First-principles data

Within r2SCAN+rVV10, the Mg(W) defect in tetragonal tungstic oxide [No. 130] (substitution level 1/8) (remark: doubtful: the moment doesn't fit the electron count, so bands are partly filled on this k-mesh) is found to have a net spin magnetic moment per cell of 3.556 Bohr magnetons and a largest local magnetic moment (spin contribution) of 1.119 Bohr magnetons.
Within optB86b-vdW, Sb substituting for Sn in tetragonal perovskite SnTiO3 [P4mm] (1 in 8) (remark: doubtful) is found to have a net spin magnetic moment per cell of 0.109 Bohr magnetons and a largest local magnetic moment (spin contribution) of 0.016 Bohr magnetons.
The Br(O) defect (2-fold site) in monoclinic magnesium metavanadate [No. 12] (substitution level 1/36) was studied in DFT (PBEsol), where its net spin magnetic moment per cell equals 1 Bohr magnetons and its largest local magnetic moment (spin contribution) equals 0.585 Bohr magnetons.
Ir substituting for Ga in hexagonal InGaO3 [P63/mmc] (1 in 6) was studied in optB88-vdW (remark: doubtful: the moment doesn't fit the electron count, so bands are partly filled on this k-mesh), where its net spin magnetic moment per cell equals 1.501 Bohr magnetons and its largest local magnetic moment (spin contribution) equals 0.957 Bohr magnetons.
Within r2SCAN+D3(BJ), the Y(V) defect in ilmenite-type VCuO3 [No. 148] (substitution level 1/8) is found to have a net spin magnetic moment per cell of 2 Bohr magnetons and a largest local magnetic moment (spin contribution) of 0.412 Bohr magnetons.
Within DFT (r2SCAN), a neutral As vacancy (site 3 of 3) in Ga6AlAs7 [R3] (42-atom cell) (remark: doubtful) is found to have a net spin magnetic moment per cell of 0.500 Bohr magnetons and a largest local magnetic moment (spin contribution) of 0.071 Bohr magnetons.
Co substituting for Cu (site 1 of 2) in Ba2YCu4O8 [Cmmm] (25% Co) was studied in hybrid DFT (HSE06) (remark: doubtful), where its net spin magnetic moment per cell equals 2.276 Bohr magnetons and its largest local magnetic moment (spin contribution) equals 2.163 Bohr magnetons.
Within DFT (PBEsol), Sc substituting for Zn (site 1 of 8) in ZnS [P3m1] (1 in 24) (remark: doubtful: the moment doesn't fit the electron count, so bands are partly filled on this k-mesh) is found to have a net spin magnetic moment per cell of 0.875 Bohr magnetons and a largest local magnetic moment (spin contribution) of 0.447 Bohr magnetons.
The Ga(Si) defect in tetragonal zirconium orthosilicate [No. 141] (substitution level 1/6) was studied in r2SCAN+rVV10, where its net spin magnetic moment per cell equals 0.912 Bohr magnetons and its largest local magnetic moment (spin contribution) equals 0.094 Bohr magnetons.
Within AM05, the neutral V(In) defect in tetragonal In2Se5 [No. 87] (28 atoms per supercell) (remark: doubtful: the moment doesn't fit the electron count, so bands are partly filled on this k-mesh) is found to have a net spin magnetic moment per cell of 2.657 Bohr magnetons and a largest local magnetic moment (spin contribution) of 0.170 Bohr magnetons.
A vanadium dopant on a Cd site in cadmium germanium diphosphide chalcopyrite (25% V doping) was studied in r2SCAN+D3(BJ)-ATM, where its net spin magnetic moment per cell equals 3 Bohr magnetons and its largest local magnetic moment (spin contribution) equals 2.260 Bohr magnetons.
Within DFT-LDA, the S(Br) defect in monoclinic PtBr2I2 [No. 12] (substitution level 1/10) is found to have a net spin magnetic moment per cell of 1.077 Bohr magnetons and a largest local magnetic moment (spin contribution) of 0.466 Bohr magnetons.
The neutral V(Ga) defect (site 2 of 2) in monoclinic Ga4CdO7 [No. 15] (24 atoms per supercell) was studied in DFT (PBEsol), where its net spin magnetic moment per cell equals 3 Bohr magnetons and its largest local magnetic moment (spin contribution) equals 0.676 Bohr magnetons.
The neutral V(O) defect (site 1 of 6) in triclinic MnCrIn2O6 [No. 1] (30 atoms per supercell) was studied in DFT (r2SCAN), where its net spin magnetic moment per cell equals 21 Bohr magnetons and its largest local magnetic moment (spin contribution) equals 3.797 Bohr magnetons.
P substituting for Se (5-fold site) in RbSnSe2S [P-1] (1 in 12) was studied in MS1, where its net spin magnetic moment per cell equals 1.002 Bohr magnetons and its largest local magnetic moment (spin contribution) equals 0.296 Bohr magnetons.
Within DFT (PBEsol), the Ti(V) defect in monoclinic VCoO4 [No. 12] (substitution level 1/6) (remark: doubtful: the moment doesn't fit the electron count, so bands are partly filled on this k-mesh) is found to have a net spin magnetic moment per cell of 0.877 Bohr magnetons and a largest local magnetic moment (spin contribution) of 0.228 Bohr magnetons.
The In(Si) defect in zircon-type hafnium orthosilicate (substitution level 1/8) was studied in DFT (r2SCAN), where its net spin magnetic moment per cell equals 0.986 Bohr magnetons and its largest local magnetic moment (spin contribution) equals 0.099 Bohr magnetons.
Within DFT (PBEsol), As substituting for S (2-fold site) in NaBS2 [R-3c] (1 in 24) is found to have a net spin magnetic moment per cell of 1 Bohr magnetons and a largest local magnetic moment (spin contribution) of 0.190 Bohr magnetons.
In substituting for Ge in MnGaGe [P4/nmm] (1 in 8) was studied in DFT (r2SCAN) (remark: doubtful), where its net spin magnetic moment per cell equals 26.2 Bohr magnetons.
Within mBEEF, the neutral V(Al) defect (site 2 of 2) in orthorhombic TiZrAl4O10 [No. 38] (48 atoms per supercell) is found to have a net spin magnetic moment per cell of 3.001 Bohr magnetons and a largest local magnetic moment (spin contribution) of 0.688 Bohr magnetons.
Within r2SCAN+rVV10, the neutral V(Co) defect (11-fold site) in hexagonal Co12Hf2Si7 [No. 174] (42 atoms per supercell) (remark: doubtful: the moment doesn't fit the electron count, so bands are partly filled on this k-mesh) is found to have a net spin magnetic moment per cell of 9.954 Bohr magnetons and a largest local magnetic moment (spin contribution) of 1.358 Bohr magnetons.
Within DFT-LDA, Zn substituting for C in CuCNS [P63mc] (1 in 8) is found to have a net spin magnetic moment per cell of 1.963 Bohr magnetons and a largest local magnetic moment (spin contribution) of 1.405 Bohr magnetons.
Ag substituting for Hg in Na2HgSnSe4 [I-4] (1 in 4) was studied in DFT (r2SCAN), where its net spin magnetic moment per cell equals 1 Bohr magnetons and its largest local magnetic moment (spin contribution) equals 0.202 Bohr magnetons.
The neutral O(i) defect in trigonal WTiCrN3 [No. 156] (24 atoms per supercell) was studied in hybrid DFT (HSE06) (remark: doubtful), where its net spin magnetic moment per cell equals 6.022 Bohr magnetons and its largest local magnetic moment (spin contribution) equals 2.494 Bohr magnetons.
The Mo(Nb) defect in cubic AlV2Nb [No. 225] (substitution level 1/8) was studied in DFT (PBEsol) (remark: doubtful), where its net spin magnetic moment per cell equals 0.001 Bohr magnetons and its largest local magnetic moment (spin contribution) equals 1.327 Bohr magnetons.
Within r2SCAN+rVV10, the Fe(Ge) defect in rhombohedral GeAs2Te4 [No. 166] (25% Fe doping) is found to have a net spin magnetic moment per cell of 4 Bohr magnetons and a largest local magnetic moment (spin contribution) of 3.307 Bohr magnetons.
Within mTASK, the C(N) defect (next to 1 Al and 3 Ga) in trigonal Al2Ga3InN6 [No. 157] (substitution level 1/18) is found to have a net spin magnetic moment per cell of 1 Bohr magnetons and a largest local magnetic moment (spin contribution) of 0.273 Bohr magnetons.
The Sb(Se) defect (site 2 of 3) in triclinic In2ZnSSe3 [No. 1] (substitution level 1/15) was studied in DFT (PBEsol) (remark: doubtful: the moment doesn't fit the electron count, so bands are partly filled on this k-mesh), where its net spin magnetic moment per cell equals 0.854 Bohr magnetons and its largest local magnetic moment (spin contribution) equals 0.235 Bohr magnetons.
Within DFT (PBEsol), S substituting for Cl in CuH3NCl [I213] (1 in 8) is found to have a net spin magnetic moment per cell of 0.941 Bohr magnetons and a largest local magnetic moment (spin contribution) of 0.173 Bohr magnetons.
The Si(Al) defect in trigonal Ti2Al2BaO8 [No. 147] (substitution level 1/4) was studied in DFT (r2SCAN), where its net spin magnetic moment per cell equals 1 Bohr magnetons and its largest local magnetic moment (spin contribution) equals 0.573 Bohr magnetons.
Within TASK, the S(O) defect (site 3 of 4) in triclinic CuK6Si2O8 [No. 2] (12.5% S doping) is found to have a net spin magnetic moment per cell of 1 Bohr magnetons and a largest local magnetic moment (spin contribution) of 0.529 Bohr magnetons.
The neutral Na(Sb) defect in rhombohedral Ba3NaSbO6 [No. 167] (44 atoms per supercell) was studied in optPBE-vdW, where its net spin magnetic moment per cell equals 4 Bohr magnetons and its largest local magnetic moment (spin contribution) equals 0.460 Bohr magnetons.